First-principles data

## SnGaSb (P6$_{3}$mc), (11$\bar{2}$0)-oriented surface
r²SCAN+rVV10 results
ionization potential: 4.67 eV

## chalcopyrite magnesium silicon arsenide (I$\bar{4}$2d), (110)-oriented surface
r2SCAN results
ionization potential: 5.47 eV

## C2S (Ca$_{2}$SiO$_{4}$) (I$\bar{4}$2d), (101)-oriented surface
r2SCAN results
ionization potential: 3.99 eV

## BiSnCdSr$_{2}$Na (P3m1), (11$\bar{2}$0)-oriented surface
r²SCAN+rVV10 results
ionization potential: 3.13 eV

## SnCa$_{2}$S$_{4}$ (I$\bar{4}$2m), (001)-oriented surface
r²SCAN+rVV10 results
ionization potential: 6.55 eV

## AlCo$_{3}$Zn$_{2}$S$_{8}$ (P$\bar{4}$3m), (100)-oriented surface, NM calculation
r2SCAN results
ionization potential: 5.50 eV

## beryllium molybdate (BeMoO$_{4}$) (I$\bar{4}$), (100)-oriented surface
r2SCAN results
ionization potential: 8.73 eV

## PbGeAs$_{2}$ (I$\bar{4}$2d), (102)-oriented surface
r²SCAN+rVV10 results
ionization potential: 4.91 eV

## BeMnCaP$_{2}$ (P$\bar{3}$m1), (01$\bar{1}$2)-oriented surface
r2SCAN results
ionization potential: 3.86 eV

## VNa$_{7}$O$_{6}$ (Pna2$_{1}$), (100)-oriented surface
r2SCAN results
ionization potential: 3.03 eV

## Os$_{2}$Pb$_{3}$O$_{8}$ (P2/m), (010)-oriented surface
r2SCAN results
ionization potential: 4.62 eV

## barium tetrafluoroborate (Ba(BF$_{4}$)$_{2}$) (Fddd), (311)-oriented surface
r2SCAN results
ionization potential: 9.45 eV

## TaAu$_{3}$Se$_{4}$ (P$\bar{4}$3m), (100)-oriented surface
r²SCAN+rVV10 results
ionization potential: 4.68 eV

## Nb$_{2}$TaN$_{5}$ (Cmc2$_{1}$), (110)-oriented surface
r2SCAN results
ionization potential: 5.75 eV

## rock-salt MgSe (Fm-3m), (100) surface
r2SCAN results
ionization potential: 5.52 eV

## Fe$_{9}$NiAgF$_{30}$ (P$\bar{1}$), (100)-oriented surface
r²SCAN+U results
ionization potential: 9.17 eV

## trisodium vanadate (Na$_{3}$VO$_{4}$) (P6$_{3}$mc), (10$\bar{1}$0)-oriented surface
r2SCAN results
ionization potential: 5.16 eV

## HgY$_{2}$S$_{4}$ (I$\bar{4}$m2), (114)-oriented surface
r²SCAN+rVV10 results
ionization potential: 5.19 eV

## ZrAgNSe (Pmn2$_{1}$), (010)-oriented surface
r2SCAN results
ionization potential: 4.68 eV

## NiMgO$_{2}$ (R$\bar{3}$m), (10$\bar{1}$4)-oriented surface
r²SCAN+U results
ionization potential: 4.98 eV

## niobyl phosphate (NbO(PO$_{4}$)) (C2/m), (001)-oriented surface
r2SCAN results
ionization potential: 9.11 eV

## RhSr$_{2}$O$_{5}$ (P2$_{1}$2$_{1}$2$_{1}$), (001)-oriented surface
r2SCAN results
ionization potential: 4.37 eV

## lutetium digermanate (Lu$_{2}$Ge$_{2}$O$_{7}$) (P4$_{1}$2$_{1}$2), (001)-oriented surface
r2SCAN results
ionization potential: 6.78 eV

## gold monoiodide (AuI) (P4$_{2}$/ncm), (001)-oriented surface
r2SCAN results
ionization potential: 5.12 eV

## ZnCdS$_{2}$ (Pmc2$_{1}$), (110)-oriented surface
r2SCAN results
ionization potential: 6.17 eV

## CrWF6 (R32), (10-11) surface
r²SCAN+U results
ionization potential: 5.72 eV

## Ca$_{5}$P$_{3}$ (Pnma), (001)-oriented surface
r²SCAN+rVV10 results
ionization potential: 2.54 eV

## magnesium tetraboride (MgB$_{4}$) (Pnma), (210)-oriented surface
r2SCAN results
ionization potential: 4.32 eV

## V$_{4}$KS$_{8}$ (P$\bar{6}$m2), (0001)-oriented surface
r2SCAN results
ionization potential: 2.92 eV

## Be$_{5}$CaP$_{4}$ (P6$_{3}$mc), (21$\bar{3}$0)-oriented surface
r2SCAN results
ionization potential: 4.23 eV

## CuMoO4-III (P-1), (010) surface
r2SCAN results
ionization potential: 8.28 eV

## AlMn$_{3}$NaO$_{8}$ (R$\bar{3}$m), (0001)-oriented surface
r2SCAN results
ionization potential: 5.49 eV